We ran PBEsol+DMFT on Pt₅Mn in C2/m (remark: not the ground state) and found that its largest paramagnetic-state d-shell local moment at long times is 4.000 μB and its instantaneous d-shell moment (maximum over sites) is 4.098 μB. When TiFeP in P-62m is calculated with PBEsol+DMFT, the largest paramagnetic-state d-shell local moment at long times is 0.400 μB and the instantaneous d-shell moment (maximum over sites) is 1.738 μB. We ran PBEsol+DMFT on Al₄NiCo₂Rh in R-3m and found that its largest paramagnetic-state d-shell local moment at long times is 0.335 μB, its instantaneous d-shell moment (maximum over sites) is 1.351 μB and its effective mass enhancement is 1.505. When Co_Al (site 2 of 2) in D022 Al₃V (substituted fraction x = 1/27) is calculated with PBEsol+DMFT, the largest paramagnetic-state d-shell local moment at long times is 0.450 μB and the instantaneous d-shell moment (maximum over sites) is 1.899 μB. We ran PBEsol+DMFT on TiCrCN in P4mm and found that its largest paramagnetic-state d-shell local moment at long times is 2.288 μB and its instantaneous d-shell moment (maximum over sites) is 2.719 μB. We ran PBEsol+DMFT on AlCoGd₃S₇ in P6₃ and found that its largest paramagnetic-state d-shell local moment at long times is 0.830 μB and its instantaneous d-shell moment (maximum over sites) is 1.484 μB. When NiVGe in P6₃mc is calculated with PBEsol+DMFT, the largest paramagnetic-state d-shell local moment at long times is 0.796 μB and the instantaneous d-shell moment (maximum over sites) is 2.043 μB. When Ni₇Mn in Fm-3m is calculated with PBEsol+DMFT, the largest paramagnetic-state d-shell local moment at long times is 3.570 μB and the instantaneous d-shell moment (maximum over sites) is 3.718 μB. When O substituting for N (site 3 of 4) in Ti2W5C3N4 in P3m1 (8.33% O) is calculated with PBEsol+DMFT, the largest paramagnetic-state d-shell local moment at long times is 0.186 μB and the instantaneous d-shell moment (maximum over sites) is 1.528 μB. When Fe₂HfGe(1 1 0) in Fm-3m (slab thickness = 4.2 Å) is calculated with PBEsol+DMFT, the largest paramagnetic-state d-shell local moment at long times is 0.773 μB, the instantaneous d-shell moment (maximum over sites) is 1.858 μB and the effective mass enhancement is 2.000. When Pt₆VZr in P4/mmm is calculated with PBEsol+DMFT, the largest paramagnetic-state d-shell local moment at long times is 1.558 μB and the instantaneous d-shell moment (maximum over sites) is 2.289 μB. When MgNiSi3 in I4mm is calculated with PBEsol+DMFT, the largest paramagnetic-state d-shell local moment at long times is 0.026 μB and the instantaneous d-shell moment (maximum over sites) is 0.935 μB. We ran PBEsol+DMFT on Ge_Fe× in AlFeGe in I4mm (27-site supercell) and found that its largest paramagnetic-state d-shell local moment at long times is 0.845 μB and its instantaneous d-shell moment (maximum over sites) is 1.800 μB. We ran PBEsol+DMFT on Ru2CuAl3 in P4/mmm and found that its largest paramagnetic-state d-shell local moment at long times is 0.059 μB and its instantaneous d-shell moment (maximum over sites) is 1.355 μB. When Mo2CoRh5 in Amm2 is calculated with PBEsol+DMFT, the largest paramagnetic-state d-shell local moment at long times is 0.454 μB, the instantaneous d-shell moment (maximum over sites) is 1.790 μB and the effective mass enhancement is 1.328. We ran PBEsol+DMFT on Mg_Li in Ni₂LiP₂ in I4/mmm (substituted fraction x = 1/5) and found that its largest paramagnetic-state d-shell local moment at long times is 0.062 μB and its instantaneous d-shell moment (maximum over sites) is 0.984 μB. We ran PBEsol+DMFT on Cu substituting for Fe (6-fold site) in Fe7Al4Ge6 in Im-3m (1 in 14) and found that its largest paramagnetic-state d-shell local moment at long times is 1.032 μB and its instantaneous d-shell moment (maximum over sites) is 1.909 μB. When Pd3Ni3Ge2Si in P31m is calculated with PBEsol+DMFT, the largest paramagnetic-state d-shell local moment at long times is 0.032 μB and the instantaneous d-shell moment (maximum over sites) is 0.959 μB. We ran PBEsol+DMFT on the (100) surface of La2RuZn4 in P4/nmm (3.5 Å film) and found that its largest paramagnetic-state d-shell local moment at long times is 0.108 μB, its instantaneous d-shell moment (maximum over sites) is 1.397 μB and its effective mass enhancement is 1.071. We ran PBEsol+DMFT on Rh₂TaMg(1 1 0) in P4/mmm (slab thickness = 4.3 Å) and found that its largest paramagnetic-state d-shell local moment at long times is 0.069 μB, its instantaneous d-shell moment (maximum over sites) is 1.169 μB and its effective mass enhancement is 1.052. We ran PBEsol+DMFT on v_Fe× (10-fold site) in Fe₅HfB₂ in Immm (24-site supercell) and found that its largest paramagnetic-state d-shell local moment at long times is 1.134 μB and its instantaneous d-shell moment (maximum over sites) is 2.012 μB. When Rh₆Ca₂B(1 1 1) in Fm-3m (slab thickness = 4.7 Å) is calculated with PBEsol+DMFT, the largest paramagnetic-state d-shell local moment at long times is 0.164 μB, the instantaneous d-shell moment (maximum over sites) is 1.208 μB and the effective mass enhancement is 1.222. We ran PBEsol+DMFT on CoLaBN(1 0 0) in P4/nmm (slab thickness = 5.5 Å) and found that its largest paramagnetic-state d-shell local moment at long times is 0.210 μB, its instantaneous d-shell moment (maximum over sites) is 1.433 μB and its effective mass enhancement is 1.323. When MnCaSb₂ in P4/nmm is calculated with PBEsol+DMFT (remark: not the ground state), the largest paramagnetic-state d-shell local moment at long times is 3.342 μB and the instantaneous d-shell moment (maximum over sites) is 3.516 μB. When MnCoCa₃O₆ in R-3c is calculated with PBEsol+DMFT, the largest paramagnetic-state d-shell local moment at long times is 2.917 μB and the instantaneous d-shell moment (maximum over sites) is 3.106 μB. When As_Si× in VTaSi₂As₂ in P4mm (24-site supercell) is calculated with PBEsol+DMFT, the largest paramagnetic-state d-shell local moment at long times is 0.130 μB and the instantaneous d-shell moment (maximum over sites) is 1.815 μB. We ran PBEsol+DMFT on CrNb₄N₅ in I4/m and found that its largest paramagnetic-state d-shell local moment at long times is 2.724 μB and its instantaneous d-shell moment (maximum over sites) is 2.962 μB. When Au_Al in Al₂NiO₄ in I4₁/amd (substituted fraction x = 1/8) is calculated with PBEsol+DMFT, the largest paramagnetic-state d-shell local moment at long times is 1.914 μB and the instantaneous d-shell moment (maximum over sites) is 1.941 μB. When Ir₂MoHg in P4/mmm is calculated with PBEsol+DMFT, the largest paramagnetic-state d-shell local moment at long times is 0.098 μB, the instantaneous d-shell moment (maximum over sites) is 1.752 μB and the effective mass enhancement is 1.042. We ran PBEsol+DMFT on Co₄Fe₅Si₃ in Imm2 and found that its largest paramagnetic-state d-shell local moment at long times is 2.462 μB and its instantaneous d-shell moment (maximum over sites) is 2.689 μB. When Fe₃MoHf₂ in R-3m is calculated with PBEsol+DMFT (remark: not the ground state), the largest paramagnetic-state d-shell local moment at long times is 0.792 μB and the instantaneous d-shell moment (maximum over sites) is 1.984 μB. When a neutral Y vacancy in Y3CoAlS7 in P63 (24-atom cell) is calculated with PBEsol+DMFT, the largest paramagnetic-state d-shell local moment at long times is 0.036 μB and the instantaneous d-shell moment (maximum over sites) is 1.246 μB.